HSE06 + SOC predicts that p-type carriers in Ga2TiO5 in No. 63 has a Seebeck coefficient S at T = 300 K and doping concentration 1e+18 cm⁻³ of 650 μV K⁻¹, a Seebeck coefficient S at T = 300 K and doping concentration 1e+19 cm⁻³ of 452 μV K⁻¹, a Seebeck coefficient S at T = 300 K and doping concentration 1e+20 cm⁻³ of 257 μV K⁻¹ and a Seebeck coefficient S at T = 300 K and doping concentration 1e+21 cm⁻³ of 92 μV K⁻¹.

r2SCAN + SOC predicts that electrons in SeO2 in P212121 has a Seebeck coefficient S at T = 600 K and doping concentration 1e+18 cm⁻³ of -760 μV K⁻¹, a Seebeck coefficient S at T = 600 K and doping concentration 1e+19 cm⁻³ of -562 μV K⁻¹, a Seebeck coefficient S at T = 600 K and doping concentration 1e+20 cm⁻³ of -365 μV K⁻¹ and a Seebeck coefficient S at T = 600 K and doping concentration 1e+21 cm⁻³ of -177 μV K⁻¹.